Simulation summary

PtPdAgGa (P4mm, tetragonal), Al substitutional on Ga (Al_Ga), 1 in 8 by r2SCAN+SOC (remark: doubtful: it includes the strain energy of another functional's geometry) → substitution energy -0.87 eV
Sc3Co2Ga (P4/mmm, tetragonal), Mn substitutional on Co (Mn_Co), 1 in 8 by r2SCAN meta-GGA (remark: doubtful: it includes the strain energy of another functional's geometry) → substitution energy 1.39 eV
La5Rh2Au (Fmmm, orthorhombic), Pd substitutional on Rh (Pd_Rh), 1 in 8 by HSE06 hybrid DFT → substitution energy 0.12 eV
chalcopyrite cadmium germanium diarsenide, Ir substitutional on Ge (Ir_Ge), 1 in 8 by PET-MAD-S 1.6 (machine-learned potential) → substitution energy 1.17 eV
barium titanium oxide (BaTiO3) (P21/m, monoclinic), Sc substitutional on Ba (Sc_Ba), 1 in 6 by BEEF-vdW (remark: doubtful: it includes the strain energy of another functional's geometry) → substitution energy 0.54 eV
Ca2Zn4InGa3 (C222, orthorhombic), Li substitutional on Zn (Li_Zn) (site 1 of 3), 1 in 12 by r2SCAN+SOC → substitution energy 0.19 eV
Sr6RhPt (P-31c, trigonal), Ag substitutional on Pt (Ag_Pt), 1 in 4 by r2SCAN meta-GGA → substitution energy 1.69 eV
Cd3Hg2Se4Te (P1, triclinic), Cu substitutional on Hg (Cu_Hg) (next to 2 Se and 2 Te), 1 in 6 by HSE06 hybrid DFT (remark: doubtful: it includes the strain energy of another functional's geometry) → substitution energy 0.73 eV
L12 Ni3Fe (Pm-3m, cubic), Zn substitutional on Fe (Zn_Fe), 1 in 8 by r2SCAN meta-GGA → substitution energy -0.11 eV
Ag5Al7 (P2/m, monoclinic), Si substitutional on Al (Si_Al) (next to 7 Ag and 5 Al), 1 in 14 by SevenNet-l3i5 (machine-learned potential) → substitution energy 0.72 eV
BaAu2SnS4 (C2221, orthorhombic), Bi substitutional on Sn (Bi_Sn), 1 in 4 by optB88-vdW → substitution energy 1.04 eV
Sc3C2 (P-3m1, trigonal), N substitutional on C (N_C), 1 in 14 by r2SCAN meta-GGA → substitution energy -3.05 eV
TaWMo2Se8 (Imm2, orthorhombic), Ga substitutional on Mo (Ga_Mo), 1 in 4 by r2SCAN+D3(BJ)-ATM → substitution energy 3.80 eV
Sc3GeTe2 (C2/c, monoclinic), Ni substitutional on Ge (Ni_Ge), 1 in 6 by HSE06 hybrid DFT (remark: doubtful: it includes the strain energy of another functional's geometry) → substitution energy 2.01 eV
kesterite-type copper zinc tin selenide, Te substitutional on Cu (Te_Cu) (site 1 of 2), 1 in 8 by r2SCAN meta-GGA → substitution energy 2.51 eV
Ni6Cu4Sn3Bi (Cm), Ga substituting for Sn (8-fold site), 1 in 9 by vdW-DF2 (remark: doubtful: it includes the strain energy of another functional's geometry) → substitution energy -0.70 eV
Cd3PCl3 (Pm, monoclinic), As substitutional on P (As_P), 1 in 4 by MACE-MPA-0+D3(BJ) (machine-learned potential) → substitution energy 0.12 eV
ZrIrP (P31m, trigonal), Ni substitutional on Ir (Ni_Ir), 1 in 9 by MACE-MPA-0 (machine-learned potential) → substitution energy 0.17 eV
Ca5Bi3 (P63/mcm), As substituting for Bi, 1 in 12 by PET-MAD-S 1.6 (machine-learned potential) → substitution energy -0.50 eV
Cd2ZnSSe2 (Cmc21, orthorhombic), Ga substitutional on Zn (Ga_Zn), 1 in 6 by r2SCAN meta-GGA → substitution energy 1.42 eV
Ta6C3N (R3, rhombohedral), B substitutional on C (B_C) (site 3 of 3), 1 in 12 by OFR2 (remark: doubtful: it includes the strain energy of another functional's geometry) → substitution energy 0.46 eV
Ca8BiSb5 (I-4), Al substituting for Sb (site 1 of 2), 1 in 10 by PET-OMAD-S (machine-learned potential) → substitution energy 2.27 eV
MgZn5S3Te3 (P3m1, trigonal), Sb substitutional on S (Sb_S) (site 1 of 3), 1 in 9 by DFT (PBEsol) → substitution energy 2.15 eV
MgLaAg2 (P63/mmc), Au substituting for Ag, 1 in 16 by PET-OMAD-S (machine-learned potential) → substitution energy -1.09 eV
2H-copper(I) aluminate, Zr substitutional on Cu (Zr_Cu), 1 in 8 by HSE06 hybrid DFT (remark: doubtful: it includes the strain energy of another functional's geometry) → substitution energy 0.99 eV
zero-dimensional perovskite Cs4PbBr6 (R-3c), Au substituting for Pb, 1 in 4 by HSE06 hybrid DFT → substitution energy 2.95 eV
Cr3Si-type Mo3Pt, Zn substitutional on Pt (Zn_Pt), 1 in 8 by PET-OMat-S (machine-learned potential) → substitution energy 0.78 eV
B1 indium(III) nitride, Zn substitutional on In (Zn_In), 1 in 16 by r2SCAN meta-GGA → substitution energy 1.29 eV
ordered CoAs0.25Sb0.75 (Pmm2, orthorhombic), Bi substitutional on As (Bi_As), 1 in 4 by r2SCAN+SOC (remark: doubtful: it includes the strain energy of another functional's geometry) → substitution energy 1.08 eV
Sr2Bi2O2Se3 (C2/m, monoclinic), As substitutional on Se (As_Se) (10-fold site), 1 in 9 by PBEsol+D3(BJ) (remark: doubtful: it includes the strain energy of another functional's geometry) → substitution energy 1.93 eV
Hf2ZrC2 (R-3m, rhombohedral), Nb substitutional on Zr (Nb_Zr), 1 in 7 by OFR2 (remark: doubtful: it includes the strain energy of another functional's geometry) → substitution energy 0.40 eV
Zr2VMnGe2 (P-4m2), Cr substituting for Mn, 1 in 4 by r2SCAN meta-GGA (remark: doubtful) → substitution energy 0.26 eV